{"formula": "Zn2MnPd2O8", "sg": "C2/m", "xc": "r2SCAN shifted to the HSE06 gap", "refractive index extrapolated to infinite wavelength": 2.57, "ε∞": 6.63, "n at 589 nm": 2.78, "zero-frequency electronic birefringence Δn(0)": 0.226, "refractive-index anisotropy at 589 nm": 0.281, "reciprocal dispersive power": 8.6}
{"formula": "Cl6InNa2Tl", "sg": "R3, #146", "xc": "r2SCAN+rVV10 shifted to the HSE06 gap", "refractive index extrapolated to infinite wavelength": 1.78, "ε∞": 3.17, "n at 589 nm": 1.82, "zero-frequency electronic birefringence Δn(0)": 0.011, "refractive-index anisotropy at 589 nm": 0.011, "reciprocal dispersive power": 28}
{"formula": "CoFeO6Sb", "sg": "P-31c, #163", "xc": "r2SCAN+U shifted to the HSE06 gap", "refractive index extrapolated to infinite wavelength": 2.54, "ε∞": 6.48, "n at 589 nm": 2.96, "zero-frequency electronic birefringence Δn(0)": 0.119, "refractive-index anisotropy at 589 nm": 0.058, "direct absorption onset at α = 1 μm⁻¹ [eV]": 1.99}
{"formula": "double perovskite GdMgNaO6W", "xc": "r2SCAN shifted to the HSE06 gap", "refractive index extrapolated to infinite wavelength": 2.04, "ε∞": 4.15, "n at 589 nm": 2.09, "zero-frequency electronic birefringence Δn(0)": 0.050, "refractive-index anisotropy at 589 nm": 0.058, "reciprocal dispersive power": 30}
{"formula": "Co2FO3", "sg": "Cmce, #64", "xc": "r2SCAN+U shifted to the HSE06 gap", "refractive index extrapolated to infinite wavelength": 3.25, "ε∞": 10.5, "n at 589 nm": 3.97, "zero-frequency electronic birefringence Δn(0)": 1.163, "refractive-index anisotropy at 589 nm": 0.125, "direct absorption onset at α = 1 μm⁻¹ [eV]": 1.53}
{"formula": "KLaSe2", "sg": "R-3m, #166", "xc": "r2SCAN+rVV10 shifted to the HSE06 gap", "refractive index extrapolated to infinite wavelength": 2.24, "ε∞": 5.01, "n at 589 nm": 2.38, "zero-frequency electronic birefringence Δn(0)": 0.129, "refractive-index anisotropy at 589 nm": 0.169, "reciprocal dispersive power": 11}
{"formula": "ILiNa4O6", "sg": "C2/m, #12", "xc": "r2SCAN shifted to the HSE06 gap", "refractive index extrapolated to infinite wavelength": 1.68, "ε∞": 2.81, "n at 589 nm": 1.70, "zero-frequency electronic birefringence Δn(0)": 0.029, "refractive-index anisotropy at 589 nm": 0.032, "reciprocal dispersive power": 42}
{"formula": "F6Na2Te", "sg": "P-31m, #162", "xc": "r2SCAN shifted to the HSE06 gap", "refractive index extrapolated to infinite wavelength": 1.59, "ε∞": 2.53, "n at 589 nm": 1.62, "zero-frequency electronic birefringence Δn(0)": 0.006, "refractive-index anisotropy at 589 nm": 0.005, "reciprocal dispersive power": 29}
{"formula": "C2H3K2O5P", "sg": "P2_1/c, #14", "xc": "r2SCAN+rVV10 shifted to the HSE06 gap", "refractive index extrapolated to infinite wavelength": 1.58, "ε∞": 2.48, "n at 589 nm": 1.59, "zero-frequency electronic birefringence Δn(0)": 0.055, "refractive-index anisotropy at 589 nm": 0.057, "reciprocal dispersive power": 67}
{"formula": "Bi5BrO7", "sg": "Cmce, #64", "xc": "r2SCAN shifted to the HSE06 gap + SOC", "refractive index extrapolated to infinite wavelength": 2.30, "ε∞": 5.27, "n at 589 nm": 2.40, "zero-frequency electronic birefringence Δn(0)": 0.037, "refractive-index anisotropy at 589 nm": 0.042, "reciprocal dispersive power": 16}
{"formula": "AuS3SrY", "sg": "P2_1/m, #11", "xc": "r2SCAN shifted to the HSE06 gap", "refractive index extrapolated to infinite wavelength": 2.58, "ε∞": 6.65, "n at 589 nm": 2.79, "zero-frequency electronic birefringence Δn(0)": 0.170, "refractive-index anisotropy at 589 nm": 0.275, "direct absorption onset at α = 1 μm⁻¹ [eV]": 0.90}
{"formula": "AtFr4O5", "sg": "I4, #79", "xc": "r2SCAN+rVV10 shifted to the HSE06 gap", "refractive index extrapolated to infinite wavelength": 1.97, "ε∞": 3.89, "n at 589 nm": 2.09, "zero-frequency electronic birefringence Δn(0)": 0.127, "refractive-index anisotropy at 589 nm": 0.424, "direct absorption onset at α = 1 μm⁻¹ [eV]": 1.68}
{"formula": "BaMgSb2Sr", "sg": "Cmc2_1, #36", "xc": "r2SCAN+rVV10 shifted to the HSE06 gap", "refractive index extrapolated to infinite wavelength": 2.97, "ε∞": 8.80, "n at 589 nm": 3.86, "zero-frequency electronic birefringence Δn(0)": 0.060, "refractive-index anisotropy at 589 nm": 0.406, "direct absorption onset at α = 1 μm⁻¹ [eV]": 1.59}
{"formula": "La2Se3", "sg": "P-3m1, #164", "xc": "r2SCAN+rVV10 shifted to the HSE06 gap", "refractive index extrapolated to infinite wavelength": 2.66, "ε∞": 7.07, "n at 589 nm": 2.92, "zero-frequency electronic birefringence Δn(0)": 0.042, "refractive-index anisotropy at 589 nm": 0.034, "direct absorption onset at α = 1 μm⁻¹ [eV]": 2.63}
{"formula": "Cl6InPbY", "sg": "P-31c, #163", "xc": "r2SCAN shifted to the HSE06 gap + SOC", "refractive index extrapolated to infinite wavelength": 1.92, "ε∞": 3.68, "n at 589 nm": 1.99, "zero-frequency electronic birefringence Δn(0)": 0.053, "refractive-index anisotropy at 589 nm": 0.058, "reciprocal dispersive power": 17}
{"formula": "NaLi3Ti2O6", "sg": "C2/m", "xc": "r2SCAN shifted to the HSE06 gap", "refractive index extrapolated to infinite wavelength": 2.02, "ε∞": 4.08, "n at 589 nm": 2.07, "zero-frequency electronic birefringence Δn(0)": 0.128, "refractive-index anisotropy at 589 nm": 0.145, "reciprocal dispersive power": 27}
{"formula": "O12S3Sb2", "sg": "P2_1/c, #14", "xc": "r2SCAN shifted to the HSE06 gap", "refractive index extrapolated to infinite wavelength": 1.82, "ε∞": 3.32, "n at 589 nm": 1.85, "zero-frequency electronic birefringence Δn(0)": 0.011, "refractive-index anisotropy at 589 nm": 0.013, "reciprocal dispersive power": 37}
{"formula": "Er2K3O6Tm", "sg": "C2/m, #12", "xc": "r2SCAN shifted to the HSE06 gap", "refractive index extrapolated to infinite wavelength": 1.80, "ε∞": 3.24, "n at 589 nm": 1.83, "zero-frequency electronic birefringence Δn(0)": 0.066, "refractive-index anisotropy at 589 nm": 0.071, "reciprocal dispersive power": 44}
{"formula": "CsCoCl3·2H2O", "sg": "Pcca, #54", "xc": "r2SCAN+U shifted to the HSE06 gap", "refractive index extrapolated to infinite wavelength": 1.66, "ε∞": 2.74, "n at 589 nm": 1.68, "zero-frequency electronic birefringence Δn(0)": 0.063, "refractive-index anisotropy at 589 nm": 0.067, "reciprocal dispersive power": 48}
{"formula": "CaO4Rb2Sn", "sg": "I-4, #82", "xc": "r2SCAN shifted to the HSE06 gap", "refractive index extrapolated to infinite wavelength": 1.68, "ε∞": 2.84, "n at 589 nm": 1.71, "zero-frequency electronic birefringence Δn(0)": 0.026, "refractive-index anisotropy at 589 nm": 0.026, "reciprocal dispersive power": 33}
{"formula": "La7Mo7O30", "sg": "R-3, #148", "xc": "r2SCAN+U shifted to the HSE06 gap", "refractive index extrapolated to infinite wavelength": 2.45, "ε∞": 6.01, "n at 589 nm": 2.29, "zero-frequency electronic birefringence Δn(0)": 0.163, "refractive-index anisotropy at 589 nm": 0.241, "direct absorption onset at α = 1 μm⁻¹ [eV]": 1.23}
{"formula": "Rb3La2NdO6", "sg": "C2/m", "xc": "r2SCAN shifted to the HSE06 gap", "refractive index extrapolated to infinite wavelength": 1.85, "ε∞": 3.43, "n at 589 nm": 1.89, "zero-frequency electronic birefringence Δn(0)": 0.082, "refractive-index anisotropy at 589 nm": 0.089, "reciprocal dispersive power": 36}
{"formula": "Cs2Np3O12Pd", "sg": "R-3m, #166", "xc": "r2SCAN shifted to the HSE06 gap", "refractive index extrapolated to infinite wavelength": 2.24, "ε∞": 5.00, "n at 589 nm": 2.36, "zero-frequency electronic birefringence Δn(0)": 0.116, "refractive-index anisotropy at 589 nm": 0.147, "direct absorption onset at α = 1 μm⁻¹ [eV]": 3.18}
{"formula": "(N2H5)2(C2N8)", "sg": "P-1, #2", "xc": "r2SCAN+rVV10 shifted to the HSE06 gap", "refractive index extrapolated to infinite wavelength": 1.70, "ε∞": 2.90, "n at 589 nm": 1.73, "zero-frequency electronic birefringence Δn(0)": 0.312, "refractive-index anisotropy at 589 nm": 0.340, "reciprocal dispersive power": 37}